Computed values

Calculations on Ga4O3(BO3)2 (C2/m) with HSE06 hybrid DFT yield a calculated direct band gap of 5.32 eV and a calculated E_gap with SO coupling of 5.32 eV. When it is measured, the band gap is 4.46 eV (powder, hydrothermal synthesis).